MoHf₃C₄ (R3̄m, no. 166), (0001) face, top layer a half layer of Mo, then C by r²SCAN -> workfunction 3.22 eV
YLa₂B₁₀O₁₉ (C2, no. 5), (001) face, top layer O, then LaBO₂ by r²SCAN -> workfunction 2.66 eV
Pd₇Ca₃Si₄ (C2/m, no. 12), (010) face, top layer Pd7Ca3Si4, then Pd7Ca3Si4 by r²SCAN -> workfunction 3.72 eV
Sc₄AsTe₄ (C2/m, no. 12), (312̄) face, top layer Sc, then Sc₂AsTe₄ by r²SCAN+rVV10 -> workfunction 4.08 eV
Ni₈N (Fm3̄m, no. 225), (100) face, top layer Ni₄N, then 4 Ni by r²SCAN -> workfunction 5.08 eV
Pt₃PdV₂ (Pmm2, no. 25), (010) face, top layer VPt₂, then VPdPt by r²SCAN -> workfunction 4.70 eV
NiPt5 (P4/mmm), (001) surface, ending in Pt over Pt and Ni by r²SCAN -> workfunction 5.77 eV
C40 TiSi2 (P6222), (10-10) surface, ending in half a plane of Ti over 2 Si by r²SCAN -> workfunction 3.83 eV; vs measured: TiSi2 (Fddd): work function = 3.95 eV
Bi₂Co₂NbSc (Pmn2₁, no. 31), (001) face, top layer a half layer of Co, then Co and NbBi by r²SCAN -> workfunction 3.46 eV
Cu₅Ba₁₀O₁₇ (P1̄, no. 2), (001) face, top layer a half layer of Cu, then O and BaO by r²SCAN -> workfunction 3.62 eV
Ga₂Ta (Cmcm, no. 63), (001) face, top layer a half layer of Ga2Ta, then Ga2Ta by r²SCAN -> workfunction 4.39 eV
Rh₃La (R3̄m, no. 166), (101̄1) face, top layer La, then Rh by r²SCAN -> workfunction 2.59 eV
TiLa₃Sb₅ (P6₃/mcm, no. 193), (101̄1) face, top layer a half layer of TiSb₂, then La by r²SCAN+rVV10 -> workfunction 4.14 eV
ScB₂C₂ (Pbam, no. 55), (010) face, top layer a half layer of BC, then BC by r²SCAN -> workfunction 5.06 eV
Co3Ga (Pmmn), (100) surface, ending in Co3Ga over Co3Ga by r²SCAN -> workfunction 4.90 eV
Sc₃Sb₂Se (Immm, no. 71), (010) face, top layer Sc₃Sb₂Se, then Sc₃Sb₂Se by r²SCAN -> workfunction 3.54 eV